First-principles data

Crystal & Symmetry & Case & Theory & Result \\
\hline
monoclinic Ni$_2$TiTe$_3$ & P2$_1$/m & - & rev-vdW-DF2 & mean density of states in a window of roughly ±0.4 eV centred on E$_F$ 0.815 states/eV per atom \\
trigonal Sc$_2$Se & P$\bar{3}$m1 & Te dopant on a Se site (TeSe), on 1 of 9 sublattice sites & r²SCAN & mean density of states in a window of roughly ±0.4 eV centred on E$_F$ 1.078 states/eV per atom \\
cubic InPdRhY & F$\bar{4}$3m & neutral Pd vacancy (VPd), 32-atom host supercell & r²SCAN+SOC & mean density of states in a window of roughly ±0.4 eV centred on E$_F$ 0.573 states/eV per atom \\
monoclinic La$_6$NO$_5$ & C2/m & neutral O vacancy (VO) (site 1 of 3), 36-atom host supercell & HSE & mean density of states in a window of roughly ±0.4 eV centred on E$_F$ 0.352 states/eV per atom \\
orthorhombic InCa$_3$NSb$_2$ & Immm & - & HSE & mean density of states in a window of roughly ±0.4 eV centred on E$_F$ 0.075 states/eV per atom \\
orthorhombic Y$_5$Ge$_3$ & Fmmm & Zn dopant on a Ge site (ZnGe) (9-fold site), on 1 of 12 sublattice sites & r²SCAN+rVV10 & mean density of states in a window of roughly ±0.4 eV centred on E$_F$ 0.866 states/eV per atom \\
MgAgAs-type PdErSb & - & - & r²SCAN & mean density of states in a window of roughly ±0.4 eV centred on E$_F$ 1.430 states/eV per atom; spin polarization P close to the Fermi level -94.69 %; largest single-site spin moment (m$_{max}$) 2.907 Bohr magnetons \\
rhombohedral AlAg$_4$Mg$_3$ & R$\bar{3}$m & - & SOGGA & mean density of states in a window of roughly ±0.4 eV centred on E$_F$ 0.265 states/eV per atom \\
rhombohedral LaB$_2$C & R$\bar{3}$m & Ta dopant on a La site (TaLa) (3-fold site), on 1 of 6 sublattice sites & TASK & mean density of states in a window of roughly ±0.4 eV centred on E$_F$ 0.206 states/eV per atom \\
tetragonal Nb$_5$Ba$_2$O$_9$ & P4/mmm & Na dopant on a Ba site (NaBa), on 1 of 4 sublattice sites & MS-PBEl & mean density of states in a window of roughly ±0.4 eV centred on E$_F$ 0.183 states/eV per atom \\
monoclinic In$_5$CuPd$_6$ & C2/m & neutral In vacancy (VIn) (site 2 of 3), 24-atom host supercell & r²SCAN+D3(BJ) & mean density of states in a window of roughly ±0.4 eV centred on E$_F$ 0.364 states/eV per atom \\
Ba5V5O14 & P-3m1 & F substituting for O (2-fold site), 1 in 14 & AM05+U & mean density of states in a window of roughly ±0.4 eV centred on E$_F$ 0.204 states/eV per atom; spin polarization P close to the Fermi level 99.93 %; net spin magnetic moment per cell 8.003 Bohr magnetons; largest single-site spin moment (m$_{max}$) 2.222 Bohr magnetons \\